Simulation summary

- AlCuPdIr [F-43m, #216], -0.5% uniaxial deformation along [110]: LAK electronic density of states near the Fermi level (within about 0.2 eV) 0.353 states/eV per atom, Fermi velocity averaged over the Fermi surface 5.829 10⁵ m/s
- GaTi2C [R3m, #160]: LDA electronic density of states near the Fermi level (within about 0.2 eV) 0.318 states/eV per atom, Fermi velocity averaged over the Fermi surface 4.441 10⁵ m/s
- MoReSSe3 [P3m1, #156]: rVV10 electronic density of states near the Fermi level (within about 0.2 eV) 0.586 states/eV per atom, VRH shear modulus G 27.84 GPa, polycrystalline Young's modulus (Hill) 69.82 GPa, C11 120.8 GPa, C12 16.14 GPa, C13 27.52 GPa
- TiTaSb [P4/nmm, #129], at the lattice parameters of HfTiSb: HSE06 electronic density of states near the Fermi level (within about 0.2 eV) 0.538 states/eV per atom
- MoAl [P63/mmc]: HSE06 electronic density of states near the Fermi level (within about 0.2 eV) 0.444 states/eV per atom, Fermi velocity averaged over the Fermi surface 8.412 10⁵ m/s
- AgCuIn [I4mm], -1.5% biaxial strain in the (100) plane: HSE06 electronic density of states near the Fermi level (within about 0.2 eV) 0.209 states/eV per atom, Fermi velocity averaged over the Fermi surface 13.47 10⁵ m/s, energy relative to the unstrained structure 1.694 meV per atom, average in-plane stress (σxx + σyy)/2 (tensile > 0) -1.321 GPa
- MoNbCN [R3m, #160], at the lattice parameters of NbZrCN: LDA electronic density of states near the Fermi level (within about 0.2 eV) 0.416 states/eV per atom, Fermi velocity averaged over the Fermi surface 4.894 10⁵ m/s
- Ga2Ni2RuCuCr2 [C222, #21]: LDA+SOC (remark: not the ground state) electronic density of states near the Fermi level (within about 0.2 eV) 0.897 states/eV per atom, highest spin magnetic moment among all atomic sites 1.738 μB, largest single-atom μ_orb (magnitude) 0.016 μB
- MnNb4 [I4/m, #87]: BEEF-vdW electronic density of states near the Fermi level (within about 0.2 eV) 0.944 states/eV per atom
- TiSn2Se6 [C2/m], on the lattice of ZrSn2Se6: LDA electronic density of states near the Fermi level (within about 0.2 eV) 0.345 states/eV per atom
- MoRu [Pmma]: LDA electronic density of states near the Fermi level (within about 0.2 eV) 1.187 states/eV per atom, Fermi velocity averaged over the Fermi surface 3.874 10⁵ m/s
- MoHf2C3 [P-3m1, #164]: LAK electronic density of states near the Fermi level (within about 0.2 eV) 0.201 states/eV per atom
- Al5Zn [P-1, #2]: AM05 (remark: doubtful: the cells may differ in a second way, such as a distortion that only some of them made, so their differences needn't come from the stated change) electronic density of states near the Fermi level (within about 0.2 eV) 0.364 states/eV per atom
- PdCu6Ge [P-6m2]: HISS electronic density of states near the Fermi level (within about 0.2 eV) 0.227 states/eV per atom
- FeMn3Hf2 [R-3m, #166], -1% uniaxial deformation along [0001]: PBEsol electronic density of states near the Fermi level (within about 0.2 eV) 0.941 states/eV per atom, spin polarisation of the electronic states near the Fermi level 14.88 %, highest spin magnetic moment among all atomic sites 1.495 μB, energy relative to the unstrained structure 1.042 meV per atom, tension-positive uniaxial stress -2.429 GPa
- NiMg5 [P4/mmm, #123]: TPSS electronic density of states near the Fermi level (within about 0.2 eV) 0.427 states/eV per atom
- Cu5IrTi2 [C222, #21]: rev-vdW-DF2 electronic density of states near the Fermi level (within about 0.2 eV) 0.569 states/eV per atom
- Ge3S2Se2Te2 [P3m1, #156]: r²SCAN+rVV10 electronic density of states near the Fermi level (within about 0.2 eV) 0.506 states/eV per atom
- YRu2Ge2 [I4/mmm]: LAK electronic density of states near the Fermi level (within about 0.2 eV) 0.476 states/eV per atom
- HfMoSi [P-62m]: HSE06 electronic density of states near the Fermi level (within about 0.2 eV) 0.696 states/eV per atom, VRH shear modulus G 92.41 GPa, polycrystalline Young's modulus (Hill) 239.3 GPa, C11 309.0 GPa, C12 129.0 GPa, C13 152.3 GPa
- Pt2Mo2Ti3Hf [I4mm, #107], biaxial ε∥ = +2.4%, (110) plane: rev-vdW-DF2 electronic density of states near the Fermi level (within about 0.2 eV) 0.644 states/eV per atom, energy relative to the unstrained structure 14.21 meV per atom, average in-plane stress (σxx + σyy)/2 (tensile > 0) 5.985 GPa
- NiAs-type SnPt [P63/mmc, #194], (11-20) biaxial strain, ε∥ = +1.6%, ε⊥ = 0: revTPSS electronic density of states near the Fermi level (within about 0.2 eV) 0.381 states/eV per atom, Fermi velocity averaged over the Fermi surface 9.528 10⁵ m/s, energy relative to the unstrained structure 9.440 meV per atom, average in-plane stress (σxx + σyy)/2 (tensile > 0) 4.997 GPa
- CuY2Lu [P4/mmm, #123], at the lattice parameters of LaY2Cu: vdW-DF2 electronic density of states near the Fermi level (within about 0.2 eV) 1.553 states/eV per atom, Fermi velocity averaged over the Fermi surface 2.356 10⁵ m/s
- NiAgLa2Sb2 [P-6m2, #187]: LDA electronic density of states near the Fermi level (within about 0.2 eV) 0.913 states/eV per atom